First-principles data

With r2SCAN on HSE06 geometries, we obtain for a pair made of an O dopant on an As site and a Be dopant on a Ga site (OAs–BeGa) in zinc blende gallium arsenide (space group #216) (charge -1, spin 1/2, about Cs symmetry, nucleus: As with 4 Ga at 2.44 to 2.46 Å, 2.46 Å from the atom with the most spin, mean of 2 alike) (remark: this charge is never the stable one; the isotropic part lacks core polarization; in a test radical the isotropic part was over 25% off the all-electron value) an isotropic part of the ⁷⁵As hyperfine interaction of 93.5 MHz and an axial hyperfine interaction parameter b for ⁷⁵As (where A∥ = a + 2b) of 14.3 MHz.